| formula | case | functional | remark | initial-state Ga 1s core-level shift (CLS) from the mean Ga binding energy in the defect-free film [eV] | initial-state Ga 1s core-level shift (CLS) from the same atom's binding energy in the pristine structure [eV] |
|---|---|---|---|---|---|
| amorphous InGaZnO4 | Ga atom (bonded to 4 O; 3.91 Å from the defect) at an O vacancy holding one H (charge -1; as H on metal; the missing O was bonded to 1 In, 2 Ga and 1 Zn; nearest metals Ga at 2.0 Å, Zn at 2.0 Å, Ga at 2.2 Å, In at 2.4 Å and Zn at 3.3 Å) | DFT-r2SCAN | not checked against measurements; a learned potential made the glass; it may ionize in a larger cell; metals trap two of the electrons, and in HSE06 such forms are almost never as stable as charge +1; without the cell's charged background, about 0.2 eV higher per unit of positive charge; with the core hole its sign may differ | 0.21 | 0.08 |